Calculated properties

With DFT (LDA), we obtain for K4HgP2 (R-3m) (+1% biaxial strain in the (11-20) plane, other dimensions held) (remark: doubtful) a reciprocal of the direction-averaged inverse hole effective mass of 2.186 m_e.

Calculations on Sc4AgZn2In (R-3m) with DFT-PBEsol yield a mean atomic volume of 19 Å³/atom.

With DFT-PBEsol, we obtain for tetragonal Ir3MoSc4 (I4/mmm) (remark: doubtful) a net magnetization of 0.1 μB/atom.

Calculations on hexagonal ordered Ga0.5Al0.5Se (P-6m2) ((0001)-plane biaxial strain: -3%) with r²SCAN+D3(BJ) yield a calculated band gap of 1.7 eV.

Calculations on GeSiO4 (P1) with PBE0@PBE yield a calculated band gap of 7.3 eV.

With DFT-PBEsol, we obtain for hexagonal Co3Ge2Nb3Si (P-62m) a calculated band gap of 0.0 eV.

Calculations on α-N (Pa-3) (at a pressure of 0.5 GPa) with mTASK (remark: doubtful: the differences between the cells may be largely numerical noise or rounding) yield a me* of 2.61 m_e.

With DFT-r2SCAN, we obtain for Cd2Sn2PSb3 (C2) (+2.4% biaxial strain in the (001) plane) a lattice parameter a of 14.38 Å, a cell length b of 6.590 Å, a unit-cell edge length c of 6.248 Å, a ρ_calc of 5.375 g/cc, a ⟨dNN⟩ of 2.688 Å and a shortest Sn–neighbor distance in the first coordination shell of 2.589 Å.

Measurements on unstrained AlCuSe2 (I-42d) find a band gap of 2.7 eV. Calculations on chalcopyrite AlCuSe2 ((100)-plane biaxial strain: -1.5%) with DD-r²SCANH yield a calculated smallest direct gap of 2.419 eV.

With DFT-r2SCAN, we obtain for orthorhombic HgNa2S2SnTe2 (Fmm2) a mean atomic volume of 32 Å³/atom.

Calculations on ZrIrCo4 (F-43m) (+1.5% uniaxial strain along [001], other dimensions held) with HISS yield a net magnetization of 1.5 μB/atom.

With DFT-r2SCAN, we obtain for monoclinic O4PdTc (P21/c) (+3% biaxial (001) strain at constant perpendicular cell length) (remark: doubtful: two programs disagree under PBEsol) an energy relative to the unstrained structure of 20.70 meV/atom.

With DFT-r2SCAN, we obtain for trigonal Al2CNNb4 (P-31m) a D(E) averaged from about 0.4 eV below to about 0.4 eV above EF of 0.385 states/eV per atom.

With DFT-PBEsol, we obtain for tetragonal AgB2LiS4 (I-4) a me* of 0.45 m_e.

With DFT-r2SCAN, we obtain for KAu3S2 (R-3m) a calculated band gap of 0.0 eV.

Calculations on rhombohedral CaPTeY (R3m) with SevenNet-0 (machine-learned potential) yield an elastic tensor component C44 of 31.59 GPa, a Poisson's ratio (Hill) of 0.273, a polycrystalline P-wave velocity of 4.609 km/s, a shear sound speed (polycrystalline) of 2.575 km/s and an elastic Debye temperature θD of 282.5 K.